DFT results

Crystal, Symmetry, System, Theory, Remark, Result, lab value
hexagonal BN, -, +1.6% uniaxial strain along [1-100], rev-vdW-DF2, -, mean ε_trans -0.130 %, -
Bi2Te3, #166, "-2.25% biaxial strain in the (0001) plane, other dimensions held", PBEsol, doubtful: the gap is so narrow that the bands may be inverted, electron effective mass 0.07 mₑ, "unstrained Bi2Te3 (tetradymite, R-3m): electron mass = 0.58 m_e (density-of-states)"
MgPdTe4, #14, -, SevenNet-0 (machine-learned potential), without LO-TO splitting, maximum zone-center phonon frequency (no LO-TO splitting) 189 cm-1, -
Cu2WS4, P-42m, -, GW (G0W0 from PBEsol), -, calculated min. direct gap 2.623 eV, -